First-principles data

NiSi₂, open ledge with line direction [112̄] on the (111)-oriented surface, fluorite structure, unreconstructed, terrace ending in a whole Si-Ni-Si layer, one layer high, from the vicinal (132) surface with terraces 7.6 Å wide, second lowest-energy edge termination in PBEsol at midway chemical potentials, whose least coordinated atom is Si with 5 neighbours, with 1 more Si atom per period than the crystal and its terraces would have, mean over the Si atoms with 8 neighbours within 2.80 Å; DFT-PBEsol; outward displacement from the bulk site (normal to the vicinal surface): 0.15 Å; mean change in its bond lengths from the bulk: 0.6 %
hexagonal Ru (No. 194), step edge parallel to [0001] between (101̄0) terraces, vicinal surface: (21̄1̄0), unreconstructed, step height: one layer, terrace width: 4.0 Å, terrace termination: short d12, edge termination: 2nd lowest PBEsol energy, min. CN: 5 (Ru), reported site: Ru with CN 5, r_cut = 3.15 Å; DFT-PBEsol; outward displacement from the bulk site (normal to the vicinal surface): -0.24 Å; mean change in its bond lengths from the bulk: -4.2 %; centre of its occupied d states (relative to the Fermi level): -2.54 eV
Si3N4 (P63/m), (11-20) surface, β-Si3N4-type structure, 19.0 Å slab, relaxed in the 1×1 cell, a cut that shares one atomic plane's atoms between the two sides, with N outermost on both sides, for the outermost N atom; DFT-r2SCAN; outward displacement from the bulk site: -0.23 Å; lateral displacement from the bulk site: 0.73 Å; Bader charge: -2.15 e; shortest N-Si distance: 1.585 Å
WSi₂, step edge parallel to [11̄0] between (110) terraces, C11b structure, unreconstructed, one layer high, from the vicinal (3 3 -2) surface with terraces 11.7 Å wide, lowest-energy edge termination in PBEsol at midway chemical potentials, whose least coordinated atom is Si with 5 neighbours, with 1 more Si atom per period than the crystal and its terraces would have, for the Si atom with 7 neighbours within 3.13 Å; DFT-PBEsol; outward displacement from the bulk site (normal to the vicinal surface): -0.05 Å; mean change in its bond lengths from the bulk: -1.5 %
cubic AlRu (No. 221), step edge parallel to [001] between (110) terraces, 1 ML step without reconstruction, from vicinal (210) (w_terrace = 6.3 Å), 2nd most stable step-edge termination at mid-range μ in PBEsol, CN_min = 8 (Ru), ΔN_Al = −0.5 per period referenced to bulk and terraces, at the 11-coordinate Ru site, neighbour cutoff 3.09 Å; DFT-PBEsol; outward displacement from the bulk site (normal to the vicinal surface): 0.06 Å; mean change in its bond lengths from the bulk: 0.0 %; centre of its occupied d states (relative to the Fermi level): -2.03 eV
tetragonal MoSi₂(110) slab (No. 139), silicon atom 2.23 Å under the top atom of a C11b-type slab, 15.8 Å thick, cut across an interlayer gap of 2.26 Å, molybdenum and silicon terminating both faces, geometry optimized in a (1×1) cell; DFT-r2SCAN; outward displacement from the bulk site: 0.02 Å; lateral displacement from the bulk site: 0.00 Å; Bader charge: -0.03 e; shortest Si-Mo distance: 2.508 Å
cubic AlNi (No. 221), step edge parallel to [11̄0] between (110) terraces, mean over 10-coordinate Al atoms (2.98 Å bond cutoff), (4 4 1̄) vicinal model, 11.4 Å terrace width, non-reconstructed one-layer step, energetically preferred edge termination in PBEsol halfway between the chemical potential limits, 7-coordinate Al as its lowest-coordinated atom, aluminum surplus of 0.5 atoms per edge repeat referenced to crystal and terraces; DFT-PBEsol; outward displacement from the bulk site (normal to the vicinal surface): 0.09 Å; mean change in its bond lengths from the bulk: 0.9 %
cubic Pt (No. 225), close-packed ledge of type A, with a fourfold microfacet, on (111)-oriented surfaces, 7-fold coordinated Pt atom (neighbors within 3.32 Å) on the stepped (557) surface with 13.6 Å wide terraces and unreconstructed single-layer steps; DFT-PBEsol; outward displacement from the bulk site (normal to the vicinal surface): -0.18 Å; mean change in its bond lengths from the bulk: -2.1 %; centre of its occupied d states (relative to the Fermi level): -2.59 eV
Al3Sc, open step along [11-2] on the (111) surface, L12 structure, unreconstructed, one layer high, from the vicinal (243) surface with terraces 8.6 Å wide, second lowest-energy edge termination in PBEsol at midway chemical potentials, whose least coordinated atom is Al with 6 neighbours, with 0.33 fewer Sc atoms per period than the crystal and its terraces would have, for the Sc atom with 10 neighbours within 3.46 Å; DFT-PBEsol; outward displacement from the bulk site (normal to the vicinal surface): 0.06 Å; mean change in its bond lengths from the bulk: 0.3 %; centre of its occupied d states (relative to the Fermi level): -1.43 eV
hexagonal TaN(112̄2) slab (No. 187), WC-type structure, 15.4 Å slab, relaxed in the 1×1 cell, cut between atomic planes 1.03 Å apart, with Ta and N outermost on both sides, for the Ta atom 0.97 Å below the outermost atom; DFT-r2SCAN; outward displacement from the bulk site: 0.02 Å; lateral displacement from the bulk site: 0.04 Å; Bader charge: 1.65 e; shortest Ta-N distance: 2.185 Å
Rh (Fm-3m), kink in the B step (close-packed, with a triangular microfacet) on the (111) surface, unreconstructed, from the vicinal (9 11 5) surface with kinks 6.7 Å apart and terraces 7.7 Å wide, for the Rh atom with 7 neighbours within 3.20 Å; DFT-PBEsol; outward displacement from the bulk site (normal to the vicinal surface): -0.14 Å; mean change in its bond lengths from the bulk: -2.2 %; centre of its occupied d states (relative to the Fermi level): -2.41 eV
cubic AlIr(100) slab (No. 221), Ir termination, Al site 1.24 Å deeper than the outermost atom, 17.9 Å slab with Al-terminated back face, cleaved at a 1.50 Å interplanar gap, geometry optimized with 1×1 periodicity; DFT-r2SCAN; outward displacement from the bulk site: 0.09 Å; lateral displacement from the bulk site: 0.00 Å; Bader charge: 2.24 e; shortest Al-Ir distance: 2.454 Å
cubic TiN (No. 225), step edge parallel to [011] between (100) terraces, (7 1̄ 1) vicinal, 10.4 Å terraces, step height 1 layer, no reconstruction, 2nd-lowest-energy edge termination (PBEsol, midpoint μ), min. CN = 3 at Ti, N deficit 0.5 atoms/period vs bulk + terraces, mean of Ti sites with CN = 5 (r_cut = 2.53 Å); DFT-PBEsol; outward displacement from the bulk site (normal to the vicinal surface): -0.10 Å; mean change in its bond lengths from the bulk: -1.0 %; centre of its occupied d states (relative to the Fermi level): -3.45 eV
Cu (Fm-3m), open step along [11-2] on the (111) surface, unreconstructed, one layer high, from the vicinal (132) surface with terraces 5.0 Å wide, for the Cu atom with 10 neighbours within 3.03 Å; DFT-PBEsol; outward displacement from the bulk site (normal to the vicinal surface): 0.02 Å; mean change in its bond lengths from the bulk: -0.3 %; centre of its occupied d states (relative to the Fermi level): -2.69 eV
hexagonal SiC(101̄1) slab (No. 186), 4H polytype, 15.5 Å slab, relaxed in the 1×1 cell, cut between atomic planes 0.48 Å apart, with Si outermost on one side and C on the other, on the side cut with Si outermost, for the C atom 0.93 Å below the outermost atom; DFT-r2SCAN (remark: may depend on the slab's thickness); outward displacement from the bulk site: 0.02 Å; lateral displacement from the bulk site: 0.14 Å; Bader charge: -2.74 e; shortest C-Si distance: 1.88 Å; atomic magnetic moment: 0.10 μB
tetragonal TiO₂(110) slab (No. 136), tetragonal rutile structure, 16.3 Å slab cleaved where the atomic layers lie 0.71 Å apart, both surfaces ending in O, optimized (1×1) geometry, uppermost O site; DFT-r2SCAN (remark: may depend on the slab's thickness); outward displacement from the bulk site: -0.01 Å; lateral displacement from the bulk site: 0.01 Å; Bader charge: -1.03 e; shortest O-Ti distance: 1.819 Å
rhombohedral NbLiO₃(011̄2) slab (No. 161), LiNbO3-type structure, 18.7 Å slab, relaxed in the 1×1 cell, cut between atomic planes 0.98 Å apart, with Li outermost on one side and O on the other, on the side cut with O outermost, for the outermost O atom; DFT-r2SCAN (remark: may depend on the slab's thickness); outward displacement from the bulk site: 0.15 Å; lateral displacement from the bulk site: 0.23 Å; Bader charge: -1.15 e; shortest O-Nb distance: 1.874 Å
Mo (Im-3m), step along [0-11] (that of faces tilted towards (100)) on the (211) surface, unreconstructed, one layer high, from the vicinal (411) surface with terraces 4.5 Å wide, for the Mo atom with 13 neighbours within 3.25 Å; DFT-PBEsol; outward displacement from the bulk site (normal to the vicinal surface): 0.06 Å; mean change in its bond lengths from the bulk: -0.3 %; centre of its occupied d states (relative to the Fermi level): -2.83 eV
cubic C(110) slab (No. 227), bulk cleaved between atomic layers separated by 1.26 Å, 18.9 Å slab, 1×1 in-plane cell, outermost C after relaxation; DFT-r2SCAN; outward displacement from the bulk site: -0.17 Å; lateral displacement from the bulk site: 0.11 Å; Bader charge: -0.04 e; shortest C-C distance: 1.429 Å
NbC (Fm-3m), (211) surface, 15.6 Å slab, relaxed in the 1×1 cell, a cut that shares one atomic plane's atoms between the two sides, with C outermost on one side and Nb on the other, on the side cut with Nb outermost, for the C atom 0.61 Å below the outermost atom; DFT-r2SCAN (remark: may depend on the slab's thickness; r2SCAN probably overstates the clean faces' magnetism); outward displacement from the bulk site: 0.11 Å; lateral displacement from the bulk site: 0.02 Å; Bader charge: -1.70 e; shortest C-Nb distance: 2.095 Å
tetragonal Al₃Ta(100) slab (No. 139), D022 structure, 15.3 Å slab, relaxed in the 1×1 cell, cut between atomic planes 1.92 Å apart, with Ta and Al outermost on both sides, for the Al atom 1.89 Å below the outermost atom; DFT-r2SCAN; outward displacement from the bulk site: 0.04 Å; lateral displacement from the bulk site: 0.01 Å; Bader charge: 0.61 e; shortest Al-Al distance: 2.693 Å
CoSi₂, close-packed B-type step (triangular microfacet) on the (111) surface, fluorite structure, unreconstructed, terrace ending in a whole Si-Co-Si layer, one layer high, from the vicinal (553) surface with terraces 14.1 Å wide, lowest-energy edge termination in PBEsol at midway chemical potentials, whose least coordinated atom is Co with 6 neighbours, stoichiometric, mean over the Co atoms with 7 neighbours within 2.76 Å; DFT-PBEsol; outward displacement from the bulk site (normal to the vicinal surface): 0.02 Å; mean change in its bond lengths from the bulk: -0.6 %; centre of its occupied d states (relative to the Fermi level): -2.16 eV
hexagonal Co (No. 194), densely packed steps that alternate between A and B on the (0001) facet, unreconstructed monolayer-high steps modeled by a (011̄8) vicinal slab with 8.5 Å terraces, mean value for the two steps that alternate, site-averaged over Co having 9 neighbors within a radius of 2.92 Å; DFT-PBEsol; outward displacement from the bulk site (normal to the vicinal surface): -0.04 Å; mean change in its bond lengths from the bulk: -0.9 %; centre of its occupied d states (relative to the Fermi level): -2.04 eV; atomic magnetic moment: 1.70 μB
cubic Al₂MgO₄(100) slab (No. 227), spinel structure, 16.2 Å slab, relaxed in the 1×1 cell, a corrugated cut whose sides interlock by 0.22 Å, with O outermost on both sides, for the O atom 1.75 Å below the outermost atom; DFT-r2SCAN (remark: the slab may have begun to change phase, so it may depend on the thickness); outward displacement from the bulk site: 0.25 Å; lateral displacement from the bulk site: 0.28 Å; Bader charge: -1.68 e; shortest O-Al distance: 1.844 Å
cubic Ir (No. 225), single B-step kink (close-packed step, triangular microfacet) on (111), for the iridium atom having 6 neighbors in a 3.25 Å radius, on the unreconstructed high-index (9 11 5) face with one kink every 6.8 Å and 7.8 Å wide terraces; DFT-PBEsol; outward displacement from the bulk site (normal to the vicinal surface): -0.17 Å; mean change in its bond lengths from the bulk: -3.4 %; centre of its occupied d states (relative to the Fermi level): -2.76 eV